First-principles data

With r2SCAN+rVV10, we obtain for C₄H₁₂Cu₃N₂₀ (space group P-1, #2) a H 1s orbital occupancy per atom of 0.6 and a DOS-weighted average of E − E_VBM over occupied H 1s states of -5.47 eV.
With r2SCAN meta-GGA, we obtain for Ni₂RuIr (space group I-4m2, #119) a reflectivity for light of wavelength 450 nm of 74 %, a reflectivity for light of wavelength 550 nm of 76 %, a reflectivity for light of wavelength 633 nm of 77 % and a reflectivity for light of wavelength 650 nm of 77 %.